InSn₃ (I4/mmm)
functional: PBE
remark: doubtful: it includes the strain energy of another functional's geometry
energy of mixing from In and Sn in the I4/mmm structure: 1.602 meV/atom